| formula | system | theory | remark | result |
|---|---|---|---|---|
| pristine Si(001)(2×1) | band of the symmetric Si-H stretch of SiH2 bonded to two Ge (one mode per cell) at the reacting site after the step SiH2(g) → SiH2* (at the two atoms of one dimer (bare Ge and bare Ge)), in-plane cell area of 2.4 nm² | DFT (PBEsol) | not checked against measurements; the product may have lower forms; rough, from few k-points | IR intensity per cell summed over both in-plane directions 0.3 km/mol |
| Q³ α-cristobalite SiO$_2$(101) surface (4.9 SiOH nm⁻²) | band of the O-H stretch of weakly hydrogen-bonded OH bonded to Si (2 modes per cell) at the reacting site after the step O-H* + Si(nPr)Cl3 → O-SiCl3* + C3H8, in-plane cell area of 1.6 nm² | r²SCAN+rVV10 | not checked against measurements; the product may have lower forms | infrared band strength per cell for out-of-plane polarisation 85 km/mol |